Hf₂Zr₄Ga₃O₃ (No. 1) was studied in r²SCAN, where its ρ equals 8.632 g/cc, its mean nearest-neighbour distance equals 2.434 angstrom, its lattice constant a equals 5.435 angstrom, its lattice parameter b equals 5.436 angstrom, its cell parameter along the c axis equals 7.581 angstrom and its average distance from Hf to its 3 nearest neighbors equals 2.284 angstrom.
Within GGA-PBEsol, Hf3Si2 (P4/mbm) (-1% biaxial strain in the (001) plane) is found to have a N(E) within ~0.2 eV of EF of 0.703 states/eV per atom, an E(ε) − E(0) of 2.607 meV/atom and a mean in-plane stress (negative in compression) of -2.598 GPa.
Within r²SCAN, NiGe (No. 141) is found to have a ρλ perpendicular to the c-axis of 7.548 10⁻¹⁶ Ω m² and a ρλ product along [001] of 8.426 10⁻¹⁶ Ω m².
Within PBEsol+SOC, ordered IrCo₂Al₀.₅Ga₂.₅ (No. 139) is found to have a magnetic moment of 0.08 μ_B/atom.
TaWMo3 (I4mm) was studied in LAK, where its cell volume per atom equals 16.7 Å3/atom.
Within r²SCAN, HfVC (No. 69) is found to have an E_f of -0.16 eV per atom.
RbAgS (No. 187) was studied in GGA-PBEsol, where its lowest zone-centre optic mode frequency (negative when imaginary) equals 76.76 cm⁻¹.
Cs2CuAuI6 (I4/mmm) was studied in GGA-PBEsol, where its mh* (harmonic average over directions) equals 0.301 m_e, its polycrystalline shear modulus in the Voigt-Reuss-Hill approximation equals 6.39 GPa, its Young's modulus (Voigt–Reuss–Hill average) equals 16.62 GPa, its C11 equals 26.14 GPa and its C12 equals 13.55 GPa.
InNiSn (F-43m) was studied in HSEsol (remark: without LO-TO splitting), where its highest Γ-point phonon frequency equals 188 cm⁻¹.
Within r²SCAN, ordered Cd₀.₄Hg₀.₆S₀.₂Se₀.₈ (No. 160) (remark: without LO-TO splitting) is found to have a highest Γ-point phonon frequency of 251 cm⁻¹.
LaCuO3 (R-3c) (+2.4% uniaxial strain along [0001], other dimensions held) was studied in mBEEF, where its N(E) within ~0.2 eV of EF equals 0.267 states/eV per atom, its E(ε) − E(0) equals 3.127 meV/atom and its σ_uniaxial (tensile > 0) equals 5.393 GPa.
YBiO₄ (No. 15) was studied in LDA, where its electron effective mass m* equals 0.31 m_e.
Within rVV10, TiZrPtS₆ (No. 156) (remark: without LO-TO splitting) is found to have a highest Γ-point phonon frequency of 347 cm⁻¹.
Within LDA, L12 NiPt3 (Pm-3m) is found to have a lowest zone-centre optic mode frequency (negative when imaginary) of 125.6 cm⁻¹.
Ga4GeSb2Te (I-42m) was studied in r²SCAN, where its calculated minimum direct energy gap equals 0.483 eV.
Within GGA-PBEsol, tetragonal Heusler Rh₂FeSb is found to have a lowest zone-centre optic mode frequency (negative when imaginary) of 116.4 cm⁻¹.